An O atom (bonded to 3 In and 1 Ga; 2.77 Å from the defect) at an O vacancy holding one H (charge -1; as H on metal; the missing O was bonded to 2 In and 1 Ga; nearest metals Zn at 1.5 Å, In at 1.9 Å, Zn at 2.1 Å, Zn at 2.6 Å and Ga at 3.0 Å) in amorphous InGaZnO4 (cooled at 270 K/ps) was studied in r²SCAN (remark: such values missed their lab check; a learned potential made the glass; metals trap two of the electrons, and in HSE06 such forms are almost never as stable as charge +1; includes a lasting rearrangement of the glass), where its ¹⁷O quadrupole coupling C_Q (eQV_zz/h) equals -1.64 MHz and its asymmetry parameter of the nuclear quadrupole interaction equals 0.76.

Within HSE06 on r²SCAN geometries, an O atom (bonded to 2 In, 1 Ga and 1 Zn; 3.99 Å from the defect) at interstitial H (charge -1; as H on metal; nearest metals In at 1.8 Å, Zn at 1.8 Å, In at 3.0 Å, Zn at 3.1 Å and Zn at 3.2 Å) in amorphous oxide with a metal composition of In:Ga:Zn = 2:1:2 (remark: such values missed their lab check; a learned potential made the glass; usually not the lowest form at this charge) is found to have a ¹⁷O quadrupole coupling C_Q (eQV_zz/h) of -2.26 MHz.

An O atom (bonded to 2 In and 2 Zn; 3.34 Å from the defect) at an O vacancy holding one H (charge +1; as H on metal; the missing O was bonded to 3 In and 1 Zn; nearest metals Zn at 1.9 Å, In at 2.1 Å, In at 2.5 Å, In at 2.6 Å and Zn at 3.5 Å) in amorphous oxide with a metal composition of In:Ga:Zn = 2:1:1 was studied in HSE06 on r²SCAN geometries (remark: such values missed their lab check; a learned potential made the glass), where its ¹⁷O quadrupole coupling C_Q (eQV_zz/h) equals -2.54 MHz.

An O atom (bonded to 2 Ga and 1 Zn; 3.17 Å from the defect) at interstitial H (charge -1; as H on metal; nearest metals Zn at 1.6 Å, Ga at 1.8 Å, In at 3.1 Å, Ga at 3.2 Å and Ga at 3.2 Å) in amorphous In-Ga-Zn oxide (In:Ga:Zn = 1:2:1) was studied in LAK on r²SCAN geometries (remark: such values missed their lab check; a learned potential made the glass; usually not the lowest form at this charge), where its ¹⁷O quadrupole coupling C_Q (eQV_zz/h) equals 3.64 MHz.

An O atom (bonded to 2 Ga and 2 Zn at 1.84 to 2.08 Å) in amorphous In-Ga-Zn oxide (In:Ga:Zn = 2:1:3) (defect-free, quenched sample 1) was studied in r²SCAN with semicore states (remark: such values missed their lab check; a learned potential made the glass), where its ¹⁷O quadrupole coupling C_Q (eQV_zz/h) equals 1.99 MHz.

Within LAK on r²SCAN geometries, an O atom (bonded to 3 In and 1 Ga; 3.51 Å from the defect) at an O vacancy holding one H (charge -1; as H on metal; the missing O was bonded to 3 In and 1 Ga; nearest metals Ga at 1.7 Å, In at 1.8 Å, In at 2.5 Å, Ga at 3.6 Å and Ga at 3.7 Å) in amorphous In-Ga oxide (In:Ga = 1:1) (remark: such values missed their lab check; a learned potential made the glass; metals trap two of the electrons, and in HSE06 such forms are almost never as stable as charge +1; the sign means little, as η is near 1) is found to have a ¹⁷O quadrupole coupling C_Q (eQV_zz/h) of 1.53 MHz.

An O atom (bonded to 1 In, 1 Ga and 1 Zn; 2.86 Å from the defect) at an O vacancy (charge 0; the missing O was bonded to 3 Ga; nearest metals Ga at 1.4 Å, Ga at 1.6 Å, Ga at 3.3 Å, Zn at 3.3 Å and Zn at 3.3 Å) in amorphous oxide with a metal composition of In:Ga:Zn = 1:3:2 was studied in HSE06 on r²SCAN geometries (remark: such values missed their lab check; a learned potential made the glass), where its ¹⁷O quadrupole coupling C_Q (eQV_zz/h) equals 4.16 MHz.

An O atom (bonded to 3 In and 1 Ga; to 3 In without the defect; 2.58 Å from the defect) at interstitial H (charge -1; as H on metal; nearest metals In at 1.8 Å, In at 2.2 Å, Ga at 2.3 Å, In at 2.6 Å and Ga at 3.5 Å) in amorphous indium gallium oxide with an atomic In:Ga ratio of 2:1 was studied in HSE06 on r²SCAN geometries (remark: such values missed their lab check; a learned potential made the glass; usually not the lowest form at this charge), where its ¹⁷O quadrupole coupling C_Q (eQV_zz/h) equals 3.12 MHz.